Simulation summary

tetragonal Sc$_{2}$SbSe (No. 123) by mBEEF => formation energy -1.32 eV/atom
hexagonal FrInTe$_{2}$ (No. 194) by HSE06 => formation energy -0.66 eV/atom
orthorhombic In$_{2}$AlSb$_{3}$ (No. 20) by rSCAN (remark: doubtful: it includes the strain energy of another functional's geometry) => formation energy -0.25 eV/atom
cubic TaAgCu$_{2}$ (No. 225) by SCAN => formation energy 0.24 eV/atom
cubic Pd$_{7}$Te (No. 225) by PBEsol => formation energy -0.14 eV/atom
Ca2HfOS3 (Immm) by PBEsol => formation energy -2.19 eV/atom
trigonal La$_{3}$YAl$_{8}$ (No. 156) by vdW-DF-C09 (remark: doubtful: it includes the strain energy of another functional's geometry) => formation energy -0.49 eV/atom
Sr2V2O7 (C2/m) by vdW-DF2 => formation energy -3.18 eV/atom